When ordered MnAl0.5In0.5 (P4/mmm, #123) is calculated with HISS, the DOS within ~0.2 eV of EF is 0.289 states/eV per atom, the spin polarisation near the Fermi level is 2.00 % and the highest spin magnetic moment among all atomic sites is 4.490 Bohr magnetons.
When In4Ga2Sb3As3 (P-4m2) is calculated with PET-MAD-S 1.6 (machine-learned potential), the polycrystalline shear modulus in the Voigt-Reuss-Hill approximation is 26.38 GPa, the aggregate Young's modulus Y (VRH) is 67.42 GPa, the elastic tensor component C11 is 88.89 GPa, the elastic tensor component C12 is 22.35 GPa, the elastic tensor component C13 is 38.99 GPa and the elastic tensor component C33 is 77.01 GPa.
When Sn4S6SeTe (R3m) is calculated with WC, the computed E_gap is 0.35 eV.
We ran rVV10 on C10H16O5 (P1) and found that its a-axis lattice constant is 5.884 angstrom, its cell length b is 6.716 angstrom, its length of lattice vector c is 7.192 angstrom, its theoretical density is 1.430 g/cc, its nearest-neighbor distance averaged over all atoms is 1.146 angstrom and its minimum first-shell distance around H is 0.989 angstrom.
When ordered IrCoSi0.75Ge0.25 (Pm, #6) is calculated with HSE06 hybrid DFT, the net spin moment is 0.51 μB per atom.
We ran r2SCAN meta-GGA on ordered AlTe0.5Se0.5 (Ima2, #46) and found that its computed E_gap is 0.00 eV.
We ran GW (G₀W₀@HSE06) on MnO6SeSr (P312, #149) and found that its computed E_gap is 3.95 eV.
When AgBr2Cl2LiTl2 (Pmm2, #25) is calculated with DFT (PBEsol), the formation enthalpy is -0.99 eV per atom.
When CaFeP2Rh (I-4m2, #119) is calculated with DFT (PBEsol), the formation enthalpy is -0.97 eV per atom.
We ran DFT (PBEsol) on Bi5Hg2Pb (Cm, #8) (biaxially strained by +2.4% in the (010) plane) and found that its a-axis lattice constant is 9.945 angstrom, its cell length b is 8.596 angstrom, its length of lattice vector c is 7.072 angstrom, its theoretical density is 11.59 g/cc, its nearest-neighbor distance averaged over all atoms is 3.125 angstrom and its minimum first-shell distance around Hg is 3.053 angstrom.
We ran DFT (PBEsol) on Br6I3LiRb2 (C2/m, #12) and found that its average electron effective mass is 0.75 m_e.
We ran PBEsol+U on AlNSeZn (R3m, #160) (remark: without LO-TO splitting) and found that its highest phonon wavenumber at q = 0 (without LO–TO splitting) is 530 cm^-1.
When Y3InN2 (P63/mmc) (at 8 GPa) is calculated with TM, the mean atomic volume is 17.6 Å^3/atom.
We ran r2SCAN+D3(BJ) on Au6Hf3TiZr2 (Cmm2, #35) (remark: doubtful: it includes the strain energy of another functional's geometry) and found that its formation enthalpy is -0.56 eV per atom.
We ran LDA (VWN) on VRe2 (Fd-3m) (on the lattice of VMn2) and found that its DOS within ~0.2 eV of EF is 1.142 states/eV per atom.
We ran RS-DDH on LiO2Br (P42/ncm) (on the lattice of LiO2Cl) and found that its computed smallest valence-to-conduction band gap at the same k-point is 3.623 eV.
When CuNiRu (Imm2, #44) (uniaxial strain ε = +1.6% along [010]) is calculated with r2SCAN meta-GGA, the mean atomic volume is 12.0 Å^3/atom.
We ran DD-r2SCANH on BeGa2N4Si (I-42m, #121) and found that its computed smallest valence-to-conduction band gap at the same k-point is 5.455 eV.
When O6PbSn2Zn (R3, #146) is calculated with MACE-MPA-0 (machine-learned potential), the elastic tensor component C44 is 53.65 GPa, the ν_VRH is 0.315, the speed of sound (longitudinal, polycrystalline) is 5.362 km/s, the vt (polycrystal) is 2.787 km/s and the θD from elastic constants is 394.0 K.
In experiments on unstrained SrO (NaCl structure, Fm-3m), the smallest direct gap is 5.79 eV (2 K, at X). We ran r2SCAN meta-GGA on rock-salt strontium monoxide (biaxially strained by +1% in the (110) plane) and found that its computed smallest valence-to-conduction band gap at the same k-point is 3.840 eV.
We ran PET-MAD-S 1.6 (machine-learned potential) on Rb2Sn3Te5 (C2/m) and found that its min. optical phonon freq. at Γ (imag. as negative) is -37.04 cm^-1.
When La4PdO7 (C2/m) (+0.5% uniaxial strain along [001]) is calculated with r2SCAN meta-GGA, the energy relative to the unstrained structure is 0.102 meV per atom and the σ (uniaxial, tension positive) is 0.592 GPa.
When Al3Pt2 (P-3m1, #164) is calculated with rMS-RPBEl, the DOS within ~0.2 eV of EF is 0.174 states/eV per atom.
When C2H7ClN4O4Se (P-1, #2) is calculated with HSE06+D3, the computed smallest valence-to-conduction band gap at the same k-point is 4.022 eV.
When AuPSr2 (R3m, #160) is calculated with PET-OMat-S (machine-learned potential), the min. optical phonon freq. at Γ (imag. as negative) is 52.20 cm^-1.
We ran DFT (PBEsol) on LaCN2Cl (P21/m) (remark: without LO-TO splitting) and found that its highest phonon wavenumber at q = 0 (without LO–TO splitting) is 2068 cm^-1.
We ran DFT (PBEsol) on SrMoW5S8 (P1) and found that its DOS within ~0.4 eV of EF is 0.518 states/eV per atom.
When Cu2N2Ti (P-3m1, #164) is calculated with WC, the DOS within ~0.2 eV of EF is 0.185 states/eV per atom.
We ran DFT (PBEsol) on ordered Mg0.5Zn0.25Hg0.25Se (Cm, #8) (uniaxial strain ε = -2% along [100]) and found that its energy relative to the unstrained structure is 1.986 meV per atom and its σ (uniaxial, tension positive) is -1.188 GPa.
We ran DFT-LDA on AlBaBr6 (Fm-3m, #225) and found that its mean atomic volume is 42.1 Å^3/atom.
When ordered RhPdSb0.5As0.5 (P4mm, #99) is calculated with MS-B86bl, the DOS within ~0.2 eV of EF is 0.158 states/eV per atom.
When C49 zirconium disilicide (under an applied pressure of 20 GPa) is calculated with rSCAN, the DOS within ~0.2 eV of EF is 0.166 states/eV per atom.